## NiGe (P4/nmm), -4.5% biaxial strain in the (110) plane
LDA results
density of states within about 0.2 eV of the Fermi level: 0.361 states/eV per atom
mean Fermi velocity: 5.176 10⁵ m/s